Relaxed structures from a DFT study of InMe3 adsorbed on bare RuO2(110)

They can include metastable forms and reference structures, such as a clean host or a free molecule. Learned potentials proposed many of the starting structures, and made any amorphous part.

A slab (C3H9InO72Ru36, net moment 9.5 μB), relaxed in r2SCAN+rVV10 with the first 36 atoms held:
121
Lattice="11.253 0 0 -4.1649 10.4539 0 0 0 30" pbc="T T F"
O 0 0 5
O 8.683 1.742 5
O 6.114 3.484 5
O 3.544 5.227 5
O 0.975 6.969 5
O -1.594 8.711 5
O 2.367 0.725 6.229
Ru 4.341 0.871 6.229
Ru 9.967 0.871 6.229
O 6.316 1.017 6.229
O -0.202 2.467 6.229
Ru 1.772 2.613 6.229
Ru 7.398 2.613 6.229
O 3.747 2.759 6.229
O 8.481 4.21 6.229
Ru -0.797 4.356 6.229
Ru 4.829 4.356 6.229
O 1.177 4.501 6.229
O 5.911 5.952 6.229
Ru 2.26 6.098 6.229
Ru 7.886 6.098 6.229
O -1.392 6.244 6.229
O 3.342 7.694 6.229
Ru -0.31 7.84 6.229
Ru 5.316 7.84 6.229
O 7.29 7.986 6.229
O 0.773 9.436 6.229
Ru -2.879 9.582 6.229
Ru 2.747 9.582 6.229
O 4.721 9.728 6.229
O 0 0 7.457
O 8.683 1.742 7.457
O 6.114 3.484 7.457
O 3.544 5.227 7.457
O 0.975 6.969 7.457
O -1.594 8.711 7.457
O 4.337 0.863 8.098
O 1.768 2.607 8.098
O -0.809 4.356 8.104
O 7.88 6.097 8.111
O 5.318 7.83 8.106
O 2.746 9.571 8.101
Ru 3.053 1.734 9.324
Ru 0.483 3.483 9.317
Ru 9.155 5.235 9.339
Ru 4.053 8.69 9.338
Ru 1.462 10.446 9.313
O 1.969 0.141 9.39
O 6.705 1.59 9.365
Ru 8.679 1.737 9.409
O -0.6 1.887 9.379
O 4.136 3.328 9.371
Ru 6.111 3.478 9.413
O 8.084 3.629 9.386
O 1.568 5.074 9.373
Ru 3.542 5.217 9.416
O 5.517 5.368 9.388
O -1.003 6.82 9.376
Ru 0.973 6.962 9.412
Ru 6.584 6.975 9.356
O 2.952 7.105 9.387
O 7.678 8.563 9.38
Ru -1.598 8.704 9.415
O 0.379 8.851 9.381
O 5.111 10.301 9.366
Ru 7.081 10.45 9.414
O -0.797 4.358 10.55
O 2.753 9.576 10.548
O 4.345 0.866 10.558
O 1.771 2.611 10.56
O 7.876 6.119 10.614
O 5.323 7.851 10.593
O 8.664 1.708 11.333
O 6.106 3.458 11.338
O 3.537 5.193 11.342
O 0.966 6.944 11.344
O -1.601 8.68 11.338
O 7.048 10.44 11.343
Ru 4.345 0.849 12.409
Ru 1.767 2.599 12.412
Ru -0.794 4.33 12.397
Ru 2.737 9.558 12.392
O 2.377 0.728 12.537
O 8.501 4.187 12.529
Ru 7.877 6.053 12.494
O 6.3 0.971 12.629
O -0.198 2.468 12.604
O 3.729 2.713 12.626
O 1.162 4.461 12.623
O 5.902 5.946 12.624
O -1.397 6.194 12.597
O 3.328 7.685 12.574
Ru -0.309 7.805 12.637
Ru 5.288 7.813 12.646
O 0.772 9.426 12.594
Ru -2.876 9.614 12.575
Ru 9.935 0.863 12.679
Ru 7.396 2.59 12.655
Ru 4.828 4.334 12.653
Ru 2.258 6.074 12.651
O 4.678 9.701 12.67
O 7.282 7.971 12.803
O -0.014 0.047 13.76
O 8.678 1.761 13.806
O 6.128 3.459 13.781
O 3.542 5.196 13.766
O 0.963 6.94 13.761
O -1.577 8.697 13.855
H 7.496 5.033 14.486
C 5.119 7.798 14.728
H 4.06 7.758 14.989
H -2.113 5.303 15.131
C 8.124 5.695 15.098
In -3.112 7.881 15.087
H 5.54 8.726 15.128
H 5.59 6.909 15.158
H 7.664 5.57 16.085
H -3.81 10.199 16.217
C -3.392 9.297 16.659
H -2.422 9.519 17.104
H 7.188 8.899 17.416

A slab (C3H9InO72Ru36, net moment 9.4 μB), relaxed in r2SCAN+rVV10 with the first 36 atoms held:
121
Lattice="11.253 0 0 -4.1649 10.4539 0 0 0 30" pbc="T T F"
O 0 0 5
O 8.683 1.742 5
O 6.114 3.484 5
O 3.544 5.227 5
O 0.975 6.969 5
O -1.594 8.711 5
O 2.367 0.725 6.229
Ru 4.341 0.871 6.229
Ru 9.967 0.871 6.229
O 6.316 1.017 6.229
O -0.202 2.467 6.229
Ru 1.772 2.613 6.229
Ru 7.398 2.613 6.229
O 3.747 2.759 6.229
O 8.481 4.21 6.229
Ru -0.797 4.356 6.229
Ru 4.829 4.356 6.229
O 1.177 4.501 6.229
O 5.911 5.952 6.229
Ru 2.26 6.098 6.229
Ru 7.886 6.098 6.229
O -1.392 6.244 6.229
O 3.342 7.694 6.229
Ru -0.31 7.84 6.229
Ru 5.316 7.84 6.229
O 7.29 7.986 6.229
O 0.773 9.436 6.229
Ru -2.879 9.582 6.229
Ru 2.747 9.582 6.229
O 4.721 9.728 6.229
O 0 0 7.457
O 8.683 1.742 7.457
O 6.114 3.484 7.457
O 3.544 5.227 7.457
O 0.975 6.969 7.457
O -1.594 8.711 7.457
O 4.339 0.867 8.1
O 1.771 2.612 8.1
O -0.797 4.357 8.101
O 7.888 6.101 8.097
O 5.317 7.841 8.101
O 2.746 9.581 8.1
Ru 3.054 1.741 9.324
Ru 0.485 3.486 9.319
Ru 9.151 5.243 9.334
Ru 6.623 6.957 9.334
Ru 4.034 8.709 9.319
Ru 1.462 10.451 9.324
Ru 11.25 0 9.419
O 1.972 0.147 9.386
O 6.706 1.594 9.375
Ru 8.679 1.746 9.414
O -0.598 1.889 9.381
O 4.139 3.335 9.375
Ru 6.113 3.483 9.416
O 8.085 3.635 9.373
O 1.573 5.079 9.381
Ru 3.549 5.224 9.414
O 5.524 5.371 9.373
O -1.001 6.824 9.383
Ru 0.976 6.966 9.419
O 2.951 7.112 9.382
O 7.685 8.565 9.382
Ru -1.594 8.712 9.426
O 0.382 8.855 9.386
O 5.111 10.31 9.381
O 4.341 0.87 10.562
O 1.769 2.613 10.564
O -0.805 4.364 10.551
O 7.887 6.099 10.58
O 5.328 7.836 10.551
O 2.747 9.58 10.564
O 8.667 1.755 11.341
O 6.113 3.482 11.344
O 3.562 5.215 11.341
O -1.595 8.712 11.349
O 11.236 0.005 11.352
O 0.986 6.955 11.353
Ru 4.34 0.868 12.412
Ru 1.766 2.611 12.416
Ru -0.803 4.361 12.398
Ru 5.323 7.837 12.398
Ru 2.747 9.576 12.416
O 2.376 0.733 12.601
O 6.296 0.99 12.622
O -0.202 2.496 12.606
O 3.73 2.73 12.622
O 8.498 4.221 12.645
O 1.162 4.478 12.612
O 5.917 5.972 12.645
Ru 7.887 6.099 12.618
O -1.389 6.237 12.627
O 3.368 7.704 12.606
Ru -0.299 7.832 12.621
O 7.283 7.986 12.627
O 0.776 9.447 12.601
Ru -2.892 9.59 12.621
O 4.705 9.706 12.612
Ru 9.946 0.884 12.667
Ru 7.394 2.613 12.673
Ru 4.831 4.351 12.673
Ru 2.28 6.082 12.667
O 11.23 0.042 13.752
O 8.656 1.737 13.802
O 6.1 3.464 13.802
O 3.55 5.199 13.802
O 1.023 6.963 13.752
O -1.589 8.72 13.888
C 7.852 6.049 14.708
H 7.267 5.187 15.034
H 8.875 5.926 15.085
H 7.36 6.954 15.084
H 0.099 6.453 15.854
In -1.888 8.283 15.925
H 6.916 9.423 15.864
C -0.228 7.139 16.633
C -3.561 9.414 16.626
H -3.252 10.444 16.807
H 0.602 7.808 16.866
H -0.512 6.595 17.532
H 7.318 8.983 17.553

A slab (C3H9InO72Ru36, net moment 9.1 μB), relaxed in r2SCAN+rVV10 with the first 36 atoms held:
121
Lattice="11.253 0 0 -4.1649 10.4539 0 0 0 30" pbc="T T F"
O 0 0 5
O 8.683 1.742 5
O 6.114 3.484 5
O 3.544 5.227 5
O 0.975 6.969 5
O -1.594 8.711 5
O 2.367 0.725 6.229
Ru 4.341 0.871 6.229
Ru 9.967 0.871 6.229
O 6.316 1.017 6.229
O -0.202 2.467 6.229
Ru 1.772 2.613 6.229
Ru 7.398 2.613 6.229
O 3.747 2.759 6.229
O 8.481 4.21 6.229
Ru -0.797 4.356 6.229
Ru 4.829 4.356 6.229
O 1.177 4.501 6.229
O 5.911 5.952 6.229
Ru 2.26 6.098 6.229
Ru 7.886 6.098 6.229
O -1.392 6.244 6.229
O 3.342 7.694 6.229
Ru -0.31 7.84 6.229
Ru 5.316 7.84 6.229
O 7.29 7.986 6.229
O 0.773 9.436 6.229
Ru -2.879 9.582 6.229
Ru 2.747 9.582 6.229
O 4.721 9.728 6.229
O 0 0 7.457
O 8.683 1.742 7.457
O 6.114 3.484 7.457
O 3.544 5.227 7.457
O 0.975 6.969 7.457
O -1.594 8.711 7.457
O 4.338 0.865 8.099
O 1.762 2.616 8.106
O -0.801 4.357 8.11
O 7.889 6.086 8.108
O 5.311 7.826 8.1
O 2.74 9.571 8.101
Ru 3.055 1.741 9.318
Ru 0.473 3.493 9.347
Ru 6.599 6.96 9.326
Ru 4.029 8.702 9.324
Ru 1.455 10.445 9.327
O 1.968 0.146 9.373
O 6.707 1.585 9.37
Ru 8.681 1.732 9.409
O -0.6 1.887 9.383
O 4.14 3.333 9.381
Ru 6.115 3.474 9.412
O 8.091 3.621 9.392
O 1.566 5.077 9.384
Ru -2.074 5.217 9.352
Ru 3.541 5.22 9.427
O 5.519 5.363 9.397
O -1.004 6.82 9.387
Ru 0.972 6.962 9.416
O 2.947 7.109 9.39
O 7.674 8.561 9.363
Ru -1.607 8.708 9.408
O 0.37 8.852 9.395
O 5.11 10.298 9.361
Ru 7.082 10.45 9.404
O 1.773 2.617 10.548
O 4.34 0.871 10.563
O -0.795 4.37 10.631
O 7.895 6.102 10.569
O 5.313 7.834 10.566
O 2.747 9.578 10.56
O 8.68 1.7 11.334
O 6.125 3.432 11.35
O 0.952 6.94 11.35
O -1.655 8.71 11.335
O 7.062 10.423 11.332
O 3.532 5.207 11.358
Ru 4.333 0.861 12.418
Ru 1.769 2.582 12.395
Ru 7.85 6.068 12.419
Ru 5.292 7.813 12.419
Ru 2.742 9.56 12.413
O -0.18 2.436 12.538
Ru -0.807 4.303 12.535
O 0.776 9.444 12.534
O 2.364 0.728 12.607
Ru 9.963 0.838 12.65
O 6.3 0.964 12.632
O 3.732 2.738 12.616
O 8.472 4.207 12.604
Ru 4.859 4.305 12.595
O 1.186 4.454 12.619
O 5.904 5.926 12.562
Ru 2.225 6.08 12.599
O 3.316 7.675 12.598
Ru -0.325 7.899 12.567
O 4.693 9.678 12.636
Ru 7.412 2.572 12.673
O 7.242 7.941 12.656
Ru -2.921 9.576 12.677
O -1.434 6.24 12.774
O 8.701 1.709 13.804
O 6.154 3.428 13.77
O -1.624 8.767 13.768
O 7.066 10.45 13.812
O 3.584 5.238 13.883
O 0.93 6.971 13.872
H -1.236 3.208 14.451
C -0.684 3.954 15.038
In -0.665 6.166 14.967
H 2.683 3.783 15.055
C 3.264 4.711 15.148
H 0.322 3.578 15.219
H 4.187 4.485 15.689
H 2.677 5.445 15.709
H -1.249 3.921 15.977
H -2.49 7.62 16.294
C -1.454 7.386 16.532
H -0.886 8.314 16.554
H -1.396 6.876 17.492

A slab (C3H9InO72Ru36, net moment 9.5 μB), relaxed in r2SCAN+rVV10 with the first 36 atoms held:
121
Lattice="11.253 0 0 -4.1649 10.4539 0 0 0 30" pbc="T T F"
O 0 0 5
O 8.683 1.742 5
O 6.114 3.484 5
O 3.544 5.227 5
O 0.975 6.969 5
O -1.594 8.711 5
O 2.367 0.725 6.229
Ru 4.341 0.871 6.229
Ru 9.967 0.871 6.229
O 6.316 1.017 6.229
O -0.202 2.467 6.229
Ru 1.772 2.613 6.229
Ru 7.398 2.613 6.229
O 3.747 2.759 6.229
O 8.481 4.21 6.229
Ru -0.797 4.356 6.229
Ru 4.829 4.356 6.229
O 1.177 4.501 6.229
O 5.911 5.952 6.229
Ru 2.26 6.098 6.229
Ru 7.886 6.098 6.229
O -1.392 6.244 6.229
O 3.342 7.694 6.229
Ru -0.31 7.84 6.229
Ru 5.316 7.84 6.229
O 7.29 7.986 6.229
O 0.773 9.436 6.229
Ru -2.879 9.582 6.229
Ru 2.747 9.582 6.229
O 4.721 9.728 6.229
O 0 0 7.457
O 8.683 1.742 7.457
O 6.114 3.484 7.457
O 3.544 5.227 7.457
O 0.975 6.969 7.457
O -1.594 8.711 7.457
O 4.346 0.877 8.098
O 1.768 2.624 8.104
O -0.799 4.362 8.111
O 7.896 6.1 8.105
O 5.326 7.846 8.101
O 2.752 9.59 8.098
Ru 5.633 0.007 9.324
Ru 3.057 1.747 9.317
Ru 0.474 3.496 9.339
Ru 6.629 6.957 9.338
Ru 4.039 8.714 9.313
Ru 0.006 0.004 9.411
O 1.98 0.15 9.372
O 6.712 1.603 9.391
Ru 8.689 1.748 9.415
O -0.593 1.893 9.376
O 4.139 3.344 9.379
Ru 6.115 3.493 9.414
O 8.089 3.637 9.38
O 1.569 5.086 9.387
Ru 3.548 5.233 9.409
Ru 9.159 5.241 9.356
O 5.524 5.378 9.366
O -0.996 6.827 9.389
Ru 0.98 6.975 9.413
O 2.953 7.121 9.365
O 7.694 8.567 9.387
Ru -1.586 8.717 9.416
O 0.388 8.864 9.371
O 5.119 10.311 9.381
O 1.77 2.612 10.55
O 5.325 7.838 10.547
O 4.344 0.874 10.56
O -0.82 4.358 10.614
O 7.878 6.089 10.592
O 2.753 9.582 10.558
O 0.02 0.018 11.343
O 8.711 1.759 11.338
O 6.112 3.528 11.343
O 3.569 5.258 11.333
O 0.996 6.987 11.338
O -1.566 8.732 11.342
Ru 4.353 0.882 12.412
Ru 1.798 2.62 12.397
Ru 5.336 7.859 12.392
Ru 2.768 9.588 12.409
O 6.318 1.008 12.538
Ru -0.759 4.381 12.495
O 1.206 4.492 12.528
O 2.399 0.754 12.623
Ru 10.002 0.883 12.638
O -0.156 2.49 12.598
Ru 7.37 2.599 12.575
O 3.748 2.755 12.605
Ru 7.901 6.135 12.645
O -1.391 6.256 12.623
O 3.379 7.727 12.629
O 7.294 8.003 12.574
O 0.808 9.471 12.626
O 4.731 9.733 12.594
Ru 4.824 4.39 12.68
O 5.921 6.003 12.669
Ru 2.281 6.11 12.655
Ru -0.291 7.85 12.653
Ru -2.858 9.593 12.651
O 8.491 4.224 12.801
O 0.022 0.022 13.761
O 6.065 3.482 13.761
O 3.525 5.226 13.807
O 1.004 6.967 13.781
O -1.568 8.726 13.765
O 8.704 1.732 13.856
H 0.046 5.123 14.48
C 7.843 6.294 14.727
H 7.48 7.29 14.989
H 0.41 3.499 15.13
In 8.897 3.46 15.085
C -0.335 4.295 15.091
H 7.14 5.554 15.122
H -2.41 6.192 15.161
H -0.394 4.771 16.077
H 6.497 3.172 16.219
C 7.488 3.203 16.666
H 7.697 2.261 17.174
H 7.558 4.028 17.373

A slab (C3H9InO72Ru36, net moment 9.5 μB), relaxed in r2SCAN+rVV10 with the first 36 atoms held:
121
Lattice="11.253 0 0 -4.1649 10.4539 0 0 0 30" pbc="T T F"
O 0 0 5
O 8.683 1.742 5
O 6.114 3.484 5
O 3.544 5.227 5
O 0.975 6.969 5
O -1.594 8.711 5
O 2.367 0.725 6.229
Ru 4.341 0.871 6.229
Ru 9.967 0.871 6.229
O 6.316 1.017 6.229
O -0.202 2.467 6.229
Ru 1.772 2.613 6.229
Ru 7.398 2.613 6.229
O 3.747 2.759 6.229
O 8.481 4.21 6.229
Ru -0.797 4.356 6.229
Ru 4.829 4.356 6.229
O 1.177 4.501 6.229
O 5.911 5.952 6.229
Ru 2.26 6.098 6.229
Ru 7.886 6.098 6.229
O -1.392 6.244 6.229
O 3.342 7.694 6.229
Ru -0.31 7.84 6.229
Ru 5.316 7.84 6.229
O 7.29 7.986 6.229
O 0.773 9.436 6.229
Ru -2.879 9.582 6.229
Ru 2.747 9.582 6.229
O 4.721 9.728 6.229
O 0 0 7.457
O 8.683 1.742 7.457
O 6.114 3.484 7.457
O 3.544 5.227 7.457
O 0.975 6.969 7.457
O -1.594 8.711 7.457
O 4.348 0.871 8.111
O 1.784 2.613 8.104
O -0.793 4.362 8.098
O 7.891 6.106 8.098
O 5.318 7.851 8.101
O 2.745 9.593 8.105
Ru 3.073 1.734 9.339
Ru 0.492 3.486 9.317
Ru -2.078 5.235 9.324
Ru 6.601 6.977 9.313
Ru 4.01 8.733 9.338
Ru 0.002 0.007 9.412
O 1.978 0.149 9.376
O 6.711 1.601 9.389
Ru 8.685 1.752 9.416
O -0.593 1.894 9.372
O 4.145 3.34 9.386
Ru 6.117 3.491 9.413
O 8.092 3.641 9.371
O 1.575 5.082 9.379
Ru 3.549 5.232 9.409
O 5.523 5.379 9.364
O -0.994 6.828 9.391
Ru 0.983 6.973 9.414
O 2.952 7.122 9.366
O 7.685 8.572 9.381
Ru -1.591 8.718 9.415
O 0.386 8.86 9.38
O 5.111 10.318 9.387
Ru 1.479 10.447 9.356
O 5.311 7.847 10.548
O 4.353 0.85 10.613
O 1.772 2.611 10.55
O -0.795 4.358 10.56
O 7.883 6.103 10.558
O 2.741 9.571 10.592
O 0.009 0.025 11.344
O 8.691 1.777 11.342
O 6.123 3.511 11.338
O 3.565 5.261 11.333
O 1.016 6.983 11.343
O -1.589 8.742 11.338
Ru 1.769 2.639 12.397
Ru -0.792 4.37 12.412
Ru 7.883 6.12 12.409
Ru 5.326 7.865 12.392
Ru 4.351 0.915 12.494
O 3.728 2.782 12.529
O -1.402 6.241 12.537
O 2.372 0.775 12.597
O 6.327 1.023 12.624
O -0.187 2.507 12.623
O 8.5 4.256 12.627
O 1.173 4.501 12.604
O 5.928 5.998 12.63
Ru -0.313 7.808 12.575
O 7.291 7.997 12.593
Ru -2.88 9.617 12.637
Ru 2.775 9.609 12.646
O 4.735 9.737 12.574
Ru 9.97 0.895 12.651
Ru 7.401 2.635 12.654
Ru 4.832 4.379 12.655
Ru 2.293 6.105 12.679
O 3.386 7.722 12.67
O 0.781 9.451 12.805
O 0.012 0.028 13.76
O 8.686 1.773 13.766
O 6.101 3.509 13.782
O 3.551 5.207 13.806
O 0.989 6.921 13.76
O -1.613 8.725 13.856
H 4.739 1.93 14.481
C 2.948 9.621 14.728
H 4.007 9.661 14.988
C 4.108 1.273 15.095
H 3.093 1.669 15.128
H 2.527 8.692 15.125
In -0.079 9.542 15.089
H 6.642 0.056 15.159
H 4.569 1.402 16.081
H 0.602 7.217 16.21
C 0.203 8.124 16.658
H -0.763 7.917 17.119
H 0.893 8.514 17.404

A slab (C3H9InO72Ru36, net moment 9.5 μB), relaxed in r2SCAN+rVV10 with the first 36 atoms held:
121
Lattice="11.253 0 0 -4.1649 10.4539 0 0 0 30" pbc="T T F"
O 0 0 5
O 8.683 1.742 5
O 6.114 3.484 5
O 3.544 5.227 5
O 0.975 6.969 5
O -1.594 8.711 5
O 2.367 0.725 6.229
Ru 4.341 0.871 6.229
Ru 9.967 0.871 6.229
O 6.316 1.017 6.229
O -0.202 2.467 6.229
Ru 1.772 2.613 6.229
Ru 7.398 2.613 6.229
O 3.747 2.759 6.229
O 8.481 4.21 6.229
Ru -0.797 4.356 6.229
Ru 4.829 4.356 6.229
O 1.177 4.501 6.229
O 5.911 5.952 6.229
Ru 2.26 6.098 6.229
Ru 7.886 6.098 6.229
O -1.392 6.244 6.229
O 3.342 7.694 6.229
Ru -0.31 7.84 6.229
Ru 5.316 7.84 6.229
O 7.29 7.986 6.229
O 0.773 9.436 6.229
Ru -2.879 9.582 6.229
Ru 2.747 9.582 6.229
O 4.721 9.728 6.229
O 0 0 7.457
O 8.683 1.742 7.457
O 6.114 3.484 7.457
O 3.544 5.227 7.457
O 0.975 6.969 7.457
O -1.594 8.711 7.457
O 4.337 0.863 8.098
O 1.762 2.608 8.101
O -0.807 4.353 8.105
O 7.888 6.092 8.111
O 5.321 7.83 8.104
O 2.743 9.576 8.098
Ru 3.05 1.739 9.313
Ru 0.46 3.496 9.338
Ru 6.615 6.957 9.339
Ru 4.032 8.707 9.317
Ru 1.456 10.446 9.324
O 1.969 0.142 9.381
O 6.701 1.59 9.371
Ru 8.675 1.737 9.416
O -0.605 1.887 9.387
O 4.135 3.332 9.365
Ru 6.109 3.479 9.413
O 8.085 3.627 9.389
O 1.565 5.076 9.366
Ru -2.07 5.213 9.356
Ru 3.541 5.22 9.409
O 5.519 5.367 9.386
O -1 6.816 9.38
Ru 0.974 6.96 9.414
O 2.95 7.11 9.379
O 7.682 8.561 9.376
Ru -1.6 8.706 9.415
O 0.377 8.85 9.391
O 5.109 10.304 9.372
Ru 7.082 10.45 9.412
O 1.764 2.616 10.548
O 4.336 0.872 10.558
O -0.789 4.365 10.592
O 7.909 6.096 10.613
O 5.319 7.841 10.55
O 2.745 9.58 10.56
O 8.655 1.722 11.342
O 6.093 3.467 11.338
O 3.52 5.195 11.333
O 0.977 6.926 11.343
O -1.622 8.694 11.338
O 7.069 10.436 11.344
Ru 4.321 0.866 12.409
Ru 1.753 2.595 12.392
Ru 5.291 7.833 12.397
Ru 2.736 9.572 12.412
O 5.883 5.961 12.529
Ru 7.848 6.073 12.494
O 0.771 9.446 12.538
O 2.357 0.721 12.593
O 6.28 0.983 12.626
O -0.205 2.451 12.574
O 3.71 2.727 12.629
O 8.48 4.198 12.623
Ru -0.812 4.319 12.645
O 3.341 7.699 12.605
Ru -0.282 7.854 12.575
O 7.246 7.963 12.597
Ru -2.912 9.57 12.637
O 4.689 9.699 12.623
Ru 9.946 0.861 12.651
Ru 7.38 2.604 12.653
Ru 4.808 4.344 12.655
O 1.168 4.451 12.669
Ru 2.265 6.064 12.679
O -1.403 6.23 12.801
O 8.656 1.728 13.766
O 6.085 3.487 13.781
O 3.564 5.228 13.807
O 1.024 6.972 13.761
O 7.066 10.432 13.76
O -1.615 8.722 13.856
H 7.048 5.334 14.482
C -0.757 4.159 14.728
H -0.399 3.161 14.989
H -0.05 4.895 15.123
C 7.425 6.164 15.095
In -1.807 6.996 15.089
H 6.681 6.959 15.127
H 9.497 4.265 15.16
H 7.479 5.689 16.081
H 0.6 7.262 16.215
C -0.391 7.256 16.664
H -0.583 8.209 17.155
H -0.474 6.445 17.385

A slab (C3H9InO72Ru36, net moment 10.2 μB), relaxed in r2SCAN+rVV10 with the first 36 atoms held:
121
Lattice="11.253 0 0 -4.1649 10.4539 0 0 0 30" pbc="T T F"
O 0 0 5
O 8.683 1.742 5
O 6.114 3.484 5
O 3.544 5.227 5
O 0.975 6.969 5
O -1.594 8.711 5
O 2.367 0.725 6.229
Ru 4.341 0.871 6.229
Ru 9.967 0.871 6.229
O 6.316 1.017 6.229
O -0.202 2.467 6.229
Ru 1.772 2.613 6.229
Ru 7.398 2.613 6.229
O 3.747 2.759 6.229
O 8.481 4.21 6.229
Ru -0.797 4.356 6.229
Ru 4.829 4.356 6.229
O 1.177 4.501 6.229
O 5.911 5.952 6.229
Ru 2.26 6.098 6.229
Ru 7.886 6.098 6.229
O -1.392 6.244 6.229
O 3.342 7.694 6.229
Ru -0.31 7.84 6.229
Ru 5.316 7.84 6.229
O 7.29 7.986 6.229
O 0.773 9.436 6.229
Ru -2.879 9.582 6.229
Ru 2.747 9.582 6.229
O 4.721 9.728 6.229
O 0 0 7.457
O 8.683 1.742 7.457
O 6.114 3.484 7.457
O 3.544 5.227 7.457
O 0.975 6.969 7.457
O -1.594 8.711 7.457
O 4.343 0.875 8.098
O 1.777 2.616 8.098
O -0.796 4.361 8.102
O 7.887 6.104 8.107
O 5.321 7.843 8.108
O 2.751 9.585 8.102
Ru 5.628 0.004 9.318
Ru 3.06 1.745 9.325
Ru 0.491 3.487 9.318
Ru 9.166 5.235 9.331
Ru 6.603 6.971 9.345
Ru 4.042 8.709 9.331
Ru 0.003 0.004 9.415
O 1.978 0.149 9.376
O 6.712 1.599 9.38
Ru 8.687 1.746 9.413
O -0.592 1.891 9.372
O 4.142 3.342 9.383
Ru 6.117 3.488 9.415
O 8.09 3.634 9.374
O 1.572 5.084 9.38
Ru 3.547 5.23 9.415
O 5.521 5.375 9.377
O -0.998 6.827 9.383
Ru 0.978 6.973 9.413
O 2.952 7.118 9.374
O 7.686 8.568 9.387
Ru -1.592 8.715 9.415
O 0.382 8.861 9.372
O 5.118 10.311 9.383
O 4.343 0.874 10.566
O 1.775 2.615 10.566
O -0.793 4.353 10.55
O 7.881 6.094 10.584
O 5.315 7.835 10.585
O 2.743 9.585 10.551
O 0.01 0.019 11.342
O 8.694 1.759 11.341
O 6.124 3.494 11.342
O 3.55 5.24 11.342
O 0.988 6.985 11.342
O -1.58 8.727 11.342
Ru 4.346 0.885 12.416
Ru 1.785 2.621 12.416
Ru -0.773 4.355 12.398
Ru 2.738 9.604 12.398
Ru 7.909 6.098 12.471
O -1.365 6.221 12.546
Ru 5.309 7.861 12.472
O 4.691 9.745 12.547
O 2.386 0.751 12.629
O 6.306 1.018 12.617
O -0.176 2.488 12.634
O 3.745 2.755 12.619
O 8.525 4.223 12.592
Ru 4.844 4.377 12.649
O 1.183 4.492 12.617
O 5.933 5.981 12.592
O 3.34 7.74 12.594
O 7.287 7.979 12.567
O 0.783 9.468 12.635
Ru -2.877 9.585 12.64
Ru 9.966 0.882 12.653
Ru 7.413 2.63 12.661
Ru 2.271 6.117 12.661
Ru -0.299 7.841 12.653
O 8.687 1.748 13.78
O 6.135 3.513 13.777
O 3.564 5.256 13.777
O 0.979 6.974 13.78
O -1.61 8.691 13.78
O 7.077 10.433 13.779
H -2.717 6.846 14.332
H 5.775 8.728 14.339
H 7.19 5.564 14.668
H 5.088 6.999 14.667
C 8.047 6.141 15.027
C 5.309 8.006 15.032
H 8.813 5.482 15.428
H 4.414 8.468 15.443
In 7.164 7.785 16.175
H -3.542 10.028 17.558
H -2.181 8.894 17.74
C -3.265 8.991 17.738
H 7.597 8.682 18.708

A slab (C3H9InO72Ru36, net moment 8.7 μB), relaxed in r2SCAN+rVV10 with the first 36 atoms held:
121
Lattice="11.253 0 0 -4.1649 10.4539 0 0 0 30" pbc="T T F"
O 0 0 5
O 8.683 1.742 5
O 6.114 3.484 5
O 3.544 5.227 5
O 0.975 6.969 5
O -1.594 8.711 5
O 2.367 0.725 6.229
Ru 4.341 0.871 6.229
Ru 9.967 0.871 6.229
O 6.316 1.017 6.229
O -0.202 2.467 6.229
Ru 1.772 2.613 6.229
Ru 7.398 2.613 6.229
O 3.747 2.759 6.229
O 8.481 4.21 6.229
Ru -0.797 4.356 6.229
Ru 4.829 4.356 6.229
O 1.177 4.501 6.229
O 5.911 5.952 6.229
Ru 2.26 6.098 6.229
Ru 7.886 6.098 6.229
O -1.392 6.244 6.229
O 3.342 7.694 6.229
Ru -0.31 7.84 6.229
Ru 5.316 7.84 6.229
O 7.29 7.986 6.229
O 0.773 9.436 6.229
Ru -2.879 9.582 6.229
Ru 2.747 9.582 6.229
O 4.721 9.728 6.229
O 0 0 7.457
O 8.683 1.742 7.457
O 6.114 3.484 7.457
O 3.544 5.227 7.457
O 0.975 6.969 7.457
O -1.594 8.711 7.457
O 4.339 0.867 8.101
O 1.773 2.615 8.102
O -0.794 4.359 8.101
O 7.888 6.101 8.102
O 5.315 7.838 8.102
O 2.744 9.579 8.101
Ru 3.058 1.744 9.328
Ru 0.488 3.485 9.328
Ru -2.078 5.231 9.326
Ru 6.6 6.967 9.328
Ru 4.031 8.711 9.326
Ru 1.459 10.449 9.326
Ru 11.25 0.002 9.417
O 1.972 0.148 9.382
O 6.712 1.59 9.366
Ru 8.683 1.743 9.415
O -0.598 1.891 9.381
O 4.144 3.337 9.386
Ru 6.123 3.478 9.407
O 8.095 3.631 9.368
O 1.57 5.08 9.383
Ru 3.544 5.227 9.412
O 5.522 5.369 9.386
O -0.999 6.826 9.393
Ru 0.977 6.968 9.434
O 2.949 7.116 9.384
O 7.68 8.568 9.382
Ru -1.598 8.714 9.418
O 0.378 8.855 9.394
O 5.111 10.309 9.38
O 4.341 0.866 10.565
O 1.771 2.613 10.566
O -0.796 4.358 10.569
O 7.891 6.099 10.563
O 5.314 7.842 10.565
O 2.746 9.582 10.565
O 11.237 0.011 11.346
O 6.167 3.444 11.323
O 3.537 5.235 11.343
O 8.676 1.745 11.358
O 0.975 6.96 11.368
O -1.62 8.733 11.358
Ru 4.339 0.866 12.418
Ru 1.771 2.615 12.419
Ru -0.796 4.359 12.422
Ru 7.886 6.099 12.416
Ru 5.312 7.834 12.419
Ru 2.745 9.583 12.418
Ru 4.854 4.332 12.546
O 5.919 5.948 12.536
O 2.374 0.753 12.636
O 6.301 0.995 12.634
O -0.19 2.493 12.626
O 3.748 2.746 12.56
O 8.499 4.232 12.63
O 1.178 4.494 12.615
Ru 2.286 6.076 12.618
O -1.402 6.242 12.602
O 3.339 7.699 12.612
Ru -0.35 7.862 12.606
O 7.263 7.965 12.626
O 0.774 9.439 12.608
O 4.703 9.705 12.627
Ru 9.963 0.873 12.675
Ru 7.408 2.609 12.677
Ru -2.908 9.597 12.689
O 11.235 0.01 13.816
O 8.684 1.742 13.807
O 3.615 5.201 13.845
O -1.643 8.741 13.78
O 6.125 3.488 13.869
O 0.954 6.958 13.9
H 1.999 8.394 14.98
C 1.329 7.533 15.13
H 7.144 6.118 15.328
H 5.694 7.144 15.33
H 3.505 2.305 15.437
In 4.958 4.54 15.477
H 1.857 6.788 15.732
H 0.434 7.876 15.655
C 6.172 6.281 15.8
C 3.858 2.894 16.285
H 4.486 2.268 16.916
H 2.997 3.234 16.86
H 6.335 6.507 16.853
